DFT results

We ran r²SCAN+rVV10 on melt-quenched amorphous 45.2Al2O3–28.7Y2O3–26.1HfO2 (mol%) (remark: a learned potential made the glass) and found that its gravimetric density is 4.835 g/cm^3, its E-modulus is 122 GPa, its mean coordination of the cations is 5.34, its mean bond distance is 2.051 angstrom and its E_form is -3.52 eV per atom.
When a-Co77Ta17Ge6 is calculated with r2SCAN (remark: a learned potential made the glass), the gravimetric density is 10.96 g/cm^3, the mean coordination number is 12.5, the mean bond distance is 2.590 angstrom and the E_form is 0.0417 eV per atom.
When melt-quenched amorphous Al0.51Si0.49O1.163N0.388 is calculated with a learned potential, the specific mass is 2.745 g/cm^3, the atom density is 81.78 atoms/nm³ and the average cation CN is 4.143.
When melt-quenched amorphous 68.4SiO2–25.7Y2O3–5.9Al2O3 (mol%) is calculated with r²SCAN+rVV10 (remark: a learned potential made the glass), the gravimetric density is 3.624 g/cm^3, the E-modulus is 88.1 GPa, the mean coordination of the cations is 5.05, the mean bond distance is 2.000 angstrom and the E_form is -3.34 eV per atom.
When melt-quenched amorphous 62Al2O3–38La2O3 (mol%) is calculated with r²SCAN+rVV10 (remark: a learned potential made the glass), the gravimetric density is 4.578 g/cm^3, the E-modulus is 101 GPa, the mean coordination of the cations is 5.33, the mean bond distance is 2.149 angstrom and the E_form is -3.46 eV per atom.
When melt-quenched amorphous As48Ge6Se46 is calculated with a learned potential, the specific mass is 4.266 g/cm^3, the atom density is 33.52 atoms/nm³ and the mean coordination number is 2.613.
When amorphous Si92Mg8 oxynitride with 20% N is calculated with r²SCAN+rVV10 (remark: a learned potential made the glass), the gravimetric density is 2.511 g/cm^3, the E-modulus is 101 GPa, the mean coordination of the cations is 4.06, the mean bond distance is 1.693 angstrom and the E_form is -2.50 eV per atom.
We ran r²SCAN+rVV10 on melt-quenched amorphous Ge25Sb20Si7Te48 (remark: a learned potential made the glass) and found that its gravimetric density is 5.391 g/cm^3, its E-modulus is 24.1 GPa, its mean coordination number is 2.91, its mean bond distance is 2.725 angstrom and its E_form is 0.0588 eV per atom.